{"formula": "LiZrP8", "sg": "P-1, no. 2", "xc": "PBEsol", "calculated bandgap energy [eV]": 0.0}
{"formula": "zinc tetracyanonickelate (ZnNi(CN)4)", "sg": "Cccm, no. 66", "xc": "HSE06", "calculated bandgap energy [eV]": 4.3}